* Σ97 (978)[11-2] symmetric tilt grain boundary in bcc Ta: LAK + Landauer transport (remark: the same calculation in r2SCAN missed its lab check; may depend on the cell's size) RA product 0.970 fΩ m², R̄ 61.3 %, specific Landauer conductance (per unit area) 0.6319 ×10¹⁵ S/m²
* the fcc Ir(111) / Ir2Si-terminated MnP-type IrSi(101) junction, listed from the bottom up, matched at 12:3 surface cells, strained by up to 1.8%, close-packed rows parallel: PBEsol + Landauer transport (remark: the same calculation in r2SCAN missed its lab check on sharp joins of pure metals; an idealized interface; may not be converged) RA product 5.86 fΩ m², average electron reflection coefficient, incident from the bottom Ir 93.6 %, averaged electron reflection probability from the overlying IrSi side 47.0 %, specific Landauer conductance (per unit area) 0.1200 ×10¹⁵ S/m²
* fcc-Rh(111)/bcc-Nb(110)/fcc-Rh(111) double interface enclosing 4 atomic planes of Nb, layers named in order from the bottom, domain matching 11:9:11 in surface cells, strain within 0.4%, close-packed rows offset in azimuth by 5° then 5° relative to the preceding layer, two leads crystallographically aligned: PBEsol + Landauer transport (remark: the same calculation in r2SCAN missed its lab check on sharp joins of pure metals; an idealized interface) RA product 1.36 fΩ m², R̄ 75.0 %, specific Landauer conductance (per unit area) 0.5498 ×10¹⁵ S/m²